A Sc_Y center in Y2IrAl3 (P6_3/mmc) (1 in 12) was studied in HSEsol, where its density of states within about 0.4 eV of the Fermi level equals 0.293 states/eV per atom. A F_i^× center in Sn4GeSi3 (Amm2) (32-atom cell, from the pure elements) was studied in r2SCAN, where its formation energy equals -2.3 eV. Within PET-OMat-S (machine-learned potential), TiTa5Ge3 (R3) is found to have a volume of 18 Å³/atom. A V_Zr^× center in CrZrCN (R3m) (28-atom cell) was studied in PBEsol (remark: not the ground state), where its density of states within about 0.4 eV of the Fermi level equals 0.432 states/eV per atom, its spin polarisation near the Fermi level equals 25.61 %, its net spin moment of the cell equals 5.107 μB and its largest spin moment on one atom equals 2.088 μB. Within PBEsol, the (11-20) surface of Au2SnBi (P-6m2) (4.5 Å film) is found to have a work function of 4.1 eV. Al2AsBi (I-42d) was studied in rev-vdW-DF2, where its theoretical band gap equals 0.6 eV. The (001) surface of TiNb5Mo6 (Immm) (6.8 Å film) was studied in HISS, where its work function equals 4.8 eV. Within r²SCAN+D3(BJ), Bi2OS2 (C2/m) is found to have a volume of 23 Å³/atom. Within PET-MAD-S 1.6 (machine-learned potential), CaTaN2 (R-3m) is found to have a bulk modulus of 208 GPa. A Sc_Ti center (8-fold site) in Ti5Sb3 (P6_3/mcm) (1 in 20) was studied in r2SCAN, where its lattice constant a equals 8.066 Å, its lattice constant c equals 5.454 Å, its mean distance from the doped site to its 8 nearest neighbours equals 2.861 Å and its change in volume per atom equals 1.177 %. The (11-20) surface of Mg4Pt2GaGe (P-6m2) (4.4 Å film) was studied in HSE06, where its work function equals 3.8 eV. Within PBEsol, Zr2Ni2GaSb (I-42d) is found to have a volume of 18 Å³/atom.